Simulation summary

Crystal; System; Functional; Remark; Change in adsorption energy from the clean surface (positive if weaker) [eV]
AlH3(N(CH3)3) adsorbed on Mo(110) precovered with 2.3 acac per nm²; 1.75 nm² cell, acac: acetylacetonate; r2SCAN+rVV10//rev-vdW-DF2; "the same calculation in rev-vdW-DF2 missed its lab check on clean surfaces; it may split as it lands; an adsorbed state may be short-lived; the layer has a lower arrangement that the search missed; the clean surface's cell may differ in width"; 0.44